Compound; Space group; Functional; Result
lanthanum lutetium silicide (La2LuSi2); P4/mbm, no. 127; r2SCAN; "L* value 76; CIE 1976 a* coordinate -4; b* value 5; C* value in CIELAB color space 6"
NiPd4Ag intermetallic; P4/mmm, no. 123; r2SCAN; "shortest Ni–Pd bond length 2.57 angstrom; Ag–Ag nearest-neighbor distance 2.77 angstrom; Pd–Pd nearest-neighbor distance 2.77 angstrom"
Hf3Rh2Pd2; C2/m; r2SCAN; "intraband plasma frequency 3.22 eV; rms electron group velocity at EF 3.73 ×10⁵ m/s; ρ0λ product 19.3 ×10⁻¹⁶ Ω m²; lowest plasma frequency ωp 2.92 eV; ωp,max 3.57 eV; product of resistivity and electron mean free path along the most favourable axis 15.5 ×10⁻¹⁶ Ω m²"
ZrTi2ZnC; P4/mmm; r2SCAN; "zirconium 4d occupation number per atom 3.3; mean energy of the filled zirconium 4d states measured from the Fermi level -2.23 eV; titanium 3d occupation number per atom 2.9; mean energy of the filled titanium 3d states measured from the Fermi level -1.88 eV; zinc 3d occupation number per atom 9.9; mean energy of the filled zinc 3d states measured from the Fermi level -6.88 eV"
C9H11NO3S; P2_1/m, no. 11; r2SCAN+rVV10; "Bader volume averaged over C sites 9.1 Å^3; Bader volume averaged over H sites 6.2 Å^3; Bader volume averaged over O sites 14.9 Å^3; Bader volume averaged over N sites 12.4 Å^3; Bader volume averaged over S sites 32.8 Å^3"
calcium vanadium oxide (CaV4O10); Pmm2, no. 25; r2SCAN+U; "density of states effective mass for electrons 7.9 m_e; CB effective density of states at 300 K 5.6e+20 per cm³; energy separation to the next conduction band of the same spin 0.42 eV; effective hole mass 10 m_e; mh* (DOS) 8.9 m_e; NV (300 K) 6.7e+20 per cm³"
YNi2Sn3 intermetallic; I4/mmm, no. 139; r2SCAN; "Y 4d PDOS at EF (states/eV/Y atom) 0.68; Ni 3d PDOS at EF (states/eV/Ni atom) 0.50; Sn 5s PDOS at EF (states/eV/Sn atom) 0.044; Sn 5p PDOS at EF (states/eV/Sn atom) 0.27"
zinc vanadium oxide (ZnV2O6); C2/c, no. 15; r2SCAN; "EFG tensor eigenvalue Vzz for Zn 0.46 ×10²¹ V/m²; EFG asymmetry parameter η at the Zn site 0.76; magnitude of the Zn quadrupole coupling constant 1.35 MHz; maximum zinc nuclear quadrupole resonance (NQR) frequency 0.372 MHz; EFG tensor eigenvalue Vzz for V 4.42 ×10²¹ V/m²; EFG asymmetry parameter η at the V site 0.72"